Q: What does r2SCAN+rVV10 give for the etch step (*O)3Si(CH3) + HF(g) + H2O(g) → (*O)2SiF(CH3) + *OH + H2O(g) (HF breaking the Si-O back bond, with H2O as the proton's relay) on a-SiO2 with 4.1 Si-CH3 groups/nm² (at the Si that starts bonded to O at 1.62, O at 1.64, O at 1.67 and C at 1.85 Å, whose 1.62 Å bond breaks, 1.45 nm² cell) (remark: one patch of a glass that a learned potential made; one site of one small amorphous model)?
A: The Si-F distance at the transition state (a bond that the reaction forms) is 1.85 Å, the O-H distance at the transition state (a bond that the reaction forms, shorter of two) is 1.05 Å, the O-H distance at the transition state (a bond that the reaction forms, longer of two) is 1.34 Å, the scissile F–H bond length in the transition structure is 1.41 angstrom, the scissile O–H bond length in the transition structure is 1.12 angstrom and the scissile Si–O bond length in the transition structure is 1.74 angstrom.